DFT results

AgAu3Sb (C2/c, No. 15) / GGA-PBEsol / formation energy from the elements: 0.0 eV/atom